Q: What does DFT (r2SCAN) give for ZrNiCd (#189)?
A: The average volume per atom is 17.4 Å³/atom.

Task: estimate the DFT (r2SCAN) result for Hf6NiBi2 (#189).
Answer: net magnetization 0.00 μB/atom

Task: estimate the DFT (r2SCAN) result for the MnP-type CoP (011) surface.
Answer: surface energy γ 1.13 J/m²

Task: estimate the HSE06 (on a learned potential's structures, which DFT didn't relax again where its forces were small, with any size correction from that potential's own relaxations, and in HSE06's lattice) result for Ruddlesden–Popper Sr4Ti3O10 (ion: Li, by: interstitial, directions: 1).
Answer: HSE06 diffusion barrier for interstitial lithium along the most favourable path 0.95 eV

Task: estimate the r²SCAN+rVV10 result for YSc3P4 (#65).
Answer: E_f -1.73 eV atom⁻¹

Task: estimate the DFT (r2SCAN) result for a dilute Tl solute in W (Im-3m).
Answer: enthalpy of solution of Tl substituting for W 3.45 eV, enthalpy of solution of Tl substituting for W at the solubility limit 3.45 eV and Tl_W defect relaxation volume ΔV_rel 4.8 Å^3

Task: estimate the DFT (r2SCAN) result for Zr3Co8Al (#160).
Answer: E_f -0.25 eV atom⁻¹

Q: What does RPBE give for the CoNi7Ge8 (-111) surface (#2) (remark: on (−111), next to Co, Ge and Ni)?
A: The DFT-RPBE N2 dissociation barrier starting from the gas-phase molecule is 3.14 eV, the dissociation barrier of adsorbed N2 (RPBE) is 3.43 eV, the DFT-RPBE transition state energy for dissociative chemisorption of N2 is 3.141 eV and the final-state energy EFS for N2 dissociation (adjacent fragments, RPBE) is 3.00 eV.

Task: estimate the DFT (r2SCAN) result for Pd4GaGe3 (Pm).
Answer: modulus of rigidity (G) 56 GPa and Young's modulus of elasticity 147 GPa

Q: What does DFT (r2SCAN) give for Ni8Pd3As4 (#225)?
A: The net magnetization is 0.00 μB/atom.

Q: What does r²SCANh give for Hg4Te2SeS (#121)?
A: The E_f is -0.23 eV atom⁻¹.

Task: estimate the hybrid DFT (HSE06) result for Ca6SnO8 (Fm-3m).
Answer: E_f -2.78 eV atom⁻¹

Task: estimate the DFT (r2SCAN) result for La5C2I9 (#2).
Answer: E_f -1.51 eV atom⁻¹

Task: estimate the DFT (r2SCAN) result for the Sc7As3 (110) surface (#140) (remark: on the Sc side of (110), next to Sc).
Answer: r2SCAN E_act for H2_ads dissociation 0.07 eV, r2SCAN dissociative adsorption energy of H2 (adjacent fragments) -1.62 eV and energy of the H2 dissociation transition state with the r2SCAN functional -0.17 eV

Task: estimate the DFT (r2SCAN) result for rock-salt LaSb (#225).
Answer: net magnetization 0.00 μB/atom

Q: What does DFT (r2SCAN) give for hexagonal YPdAl (#189)?
A: The average volume per atom is 19.9 Å³/atom.

Q: What does r²SCAN+rVV10 give for Mg4TcIn8Sn3As16 (I-4m2)?
A: The theoretical density is 5.07 g cm⁻³, the energy above the lowest-energy combination of other phases is 78 meV/atom and the cohesion energy is 3.27 eV atom⁻¹.

Task: estimate the DFT (r2SCAN) result for the Rh3Ir (110) surface (#221).
Answer: surface energy γ 2.78 J/m²

Q: What does DFT (r2SCAN) give for the Pb16Zn4Ti4Nb7SbO48 (11-1) surface (#8)?
A: The surface energy γ is 0.97 J/m².

Q: What does derived from r²SCAN, and from the RPA on the lowest face (on RPBE's orbitals, with r²SCAN's relaxation) give for FeSi-type PdAl?
A: The Gb/γs with b the interatomic spacing and γs from the RPA is 10.3.

Q: What does DFT (r2SCAN) give for La2(CN2)3 (#167)?
A: The B0 is 68 GPa.

Task: estimate the HSE06+D3 result for chalcopyrite MgSnAs2 (#122).
Answer: E_f -0.35 eV atom⁻¹

Q: What does DFT (r2SCAN) give for VMn3P4 (#6) (spin polarisation off)?
A: The average volume per atom is 11.8 Å³/atom.

Q: What does DFT (r2SCAN) give for gamma-PtBi2?
A: The modulus of rigidity (G) is 16 GPa and the Young's modulus of elasticity is 43 GPa.

Task: estimate the DFT (r2SCAN) result for NiAs-type NbS.
Answer: theoretical density 6.65 g cm⁻³, energy above the lowest-energy combination of other phases 79 meV/atom, cohesion energy 5.77 eV atom⁻¹ and DOS at the Fermi level 0.68 per eV per atom

Q: What does RPBE give for the (11-20) surface of TmAgTe2 (P3m1) (remark: relaxed again to a volume 8% larger than its try's)?
A: The energy of hydrogen adsorption with the revised Perdew–Burke–Ernzerhof (RPBE) functional is 1.07 eV.

Q: What does r²SCAN+U give for Ni7SnB16O32 (#5)?
A: The E_f is -2.21 eV atom⁻¹.

Q: What does DFT (r2SCAN) give for Ti3GaN (Cmcm)?
A: The theoretical density is 5.58 g cm⁻³, the energy above the lowest-energy combination of other phases is -64 meV/atom, the cohesion energy is 5.51 eV atom⁻¹ and the DOS at the Fermi level is 0.56 per eV per atom.

Q: What does DFT (r2SCAN) give for MgFe2O6 (#162)?
A: The theoretical density is 4.41 g cm⁻³, the energy above the lowest-energy combination of other phases is 6 meV/atom and the cohesion energy is 4.74 eV atom⁻¹.

Q: What does DFT (r2SCAN) give for LiMgAlSe3 (#8)?
A: The average volume per atom is 24.2 Å³/atom.

Q: What does DFT (r2SCAN) give for a neutral gallium vacancy defect in Y2GaS (#63) (Ga-rich)?
A: The formation energy E_f is 2.34 eV.

Task: estimate the r²SCAN+rVV10 result for the Ag2SnSe2S (310) surface (#36) (slab: large).
Answer: H adsorption energy with the functional used in this calculation 0.32 eV